Simulation summary

Stillinger-Weber (force field) run on Cd2Zn2S3Se (Cm) finished: compression modulus = 69 GPa
GGA-PBEsol run on HfCo2Al5 (No. 139), (100) face, thickness t = 7.9 Å finished: electronic density of states near the Fermi level (within about 0.2 eV) = 0.733 states/eV per atom
GGA-PBEsol run on Pt2PdB (No. 63) finished: electronic density of states near the Fermi level (within about 0.2 eV) = 0.482 states/eV per atom, shear modulus (VRH average) = 57.04 GPa, Young's modulus (Voigt–Reuss–Hill average) = 158.8 GPa, Poisson's ratio (Voigt–Reuss–Hill average) = 0.392, vL (polycrystal) = 4.470 km/s, transverse elastic wave velocity in the polycrystal = 1.886 km/s
PET-OMat-S (machine-learned potential) run on MgYPt6 (No. 123), point defect Y_Pt^× (next to 4 Mg and 8 Pt), supercell size: 32 atoms, reference: pure elements finished: energy of formation = -1.34 eV
r2SCAN+D3(BJ) run on FrNa2SbS4 (No. 121), point defect V_Na^×, supercell size: 32 atoms, reference: pure elements finished: energy of formation = 3.98 eV
DFT-LDA run on AgAlS2 (Pna21), (010) surface, 15.7 Å film finished: ionization potential (IP) = 6.30 eV
r2SCAN+rVV10 run on CoC4N6 (P42/mnm) finished: magnetic moment = 0.27 μB per atom
GGA-PBEsol run on Cu2ZnSnO4 (C2/m), Ga substituting for Zn, 1 in 4 finished: substitution energy E_sub = -0.25 eV
DFT-LDA run on Ti3AlC (No. 166), point defect Tl_Al, 1 of 7 replaced (remark: doubtful: it includes the strain energy of another functional's geometry) finished: substitution energy E_sub = 0.34 eV
r²SCAN run on ordered Hf0.6Zr0.4S0.8Se1.2, 2D slab finished: unit cell dimension a = 3.742 Å, unit cell dimension b = 16.29 Å, vertical height h between the lowest and highest atoms = 3.252 Å
r2SCAN+D4 run on ordered InP0.75As0.25 (No. 160), (11-20) face, thickness t = 4.2 Å (remark: doubtful: it includes the strain energy of another functional's geometry) finished: surface energy = 0.63 J/m2
r²SCAN run on VSnO2 (No. 166) finished: electronic density of states near the Fermi level (within about 0.2 eV) = 0.319 states/eV per atom, average vF = 4.628 10⁵ m/s, spin polarisation of the electronic states near the Fermi level = 71.24 %, largest local spin magnetic moment μ_spin = 1.660 μB
r2SCANh run on beta-BaV2P4O14 (remark: doubtful) finished: calculated widest gap in the density of states around EF = 2.327 eV
GGA-PBEsol run on Zr2AgIn (No. 139), point defect Mg_In, 1 of 8 replaced finished: substitution energy E_sub = 0.96 eV
MACE-MPA-0+D3(BJ) (machine-learned potential) run on ordered Cd0.25Hg0.75Se (No. 121), point defect I_Se, 1 of 16 replaced finished: substitution energy E_sub = -0.17 eV
GGA-PBEsol run on CsKCdSn (Amm2), neutral Sn vacancy (site 1 of 2), 32-atom cell finished: calculated HOMO-LUMO gap = 0.000 eV
r2SCAN+SOC run on ZrHf2S (Cmcm) finished: volume per atom = 19.0 A^3/atom
r²SCAN run on CaWO4 (calcium wolframate) (No. 88), point defect Sb_W, doped with 25% antimony finished: unit cell dimension a = 5.265 Å, lattice constant c = 11.22 Å, average distance from the dopant site to its 4 nearest neighbors = 1.894 Å, relative variation of the volume per atom = -0.258 %
r2SCAN+SOC run on ordered W0.5Mo0.5P1.25As0.75 (No. 8) finished: electronic density of states near the Fermi level (within about 0.4 eV) = 0.196 states/eV per atom
EV93 run on Mg3VO4 (No. 65) finished: largest local spin magnetic moment μ_spin = 2.494 μB
HISS run on Y3GeTe2 (No. 71), (100) face, thickness t = 6.3 Å finished: electronic density of states near the Fermi level (within about 0.2 eV) = 0.458 states/eV per atom
HSE run on La2S2Po (P-3m1) finished: calculated widest gap in the density of states around EF = 2.384 eV, calculated HOMO-LUMO gap = 2.384 eV
r²SCAN run on RbGaSbH (No. 156), (11-20) face, thickness t = 4.4 Å finished: ionization potential (IP) = 4.07 eV
GGA-PBEsol run on VNbO4 (P-421m), (100) surface, 4.7 Å film finished: surface energy = 1.10 J/m2